Calculated properties

- (La, Al) co-substituted perovskite CaTiO₃ (4 La on Ca sites and 4 Al on Ti sites per 8 formula units), single quasirandom supercell with P1 symmetry at zero stress, pseudocubic axes a, b, c from shortest to longest: LDA (remark: not checked against measurements; the perovskite cell's tilts and polarity may come from its cation order) mean bridging-anion bond angle between neighbouring octahedra 161.3 degrees, largest absolute difference between a cell angle and 90° 0.2 degrees